Calculations on Y₂Mn₄SnSi₃ [No. 38] with DFT-r2SCAN yield a mean density of states in a window of roughly ±0.2 eV centred on EF of 0.530 states/eV per atom, a near-EF spin polarization of -15.90 % and a maximum spin magnetic moment on a single atom of 2.560 μ_B.

With rVV10, we obtain for 3R-NbS₂ [No. 160] (sheared by +1.5% between the [11-20] and [1-100] axes) a mean density of states in a window of roughly ±0.2 eV centred on EF of 0.990 states/eV per atom, a ⟨vF⟩ of 2.074 10⁵ m/s, an energy difference ΔE with respect to the unstrained lattice of 0.741 meV/atom and a σ_shear of 0.790 GPa.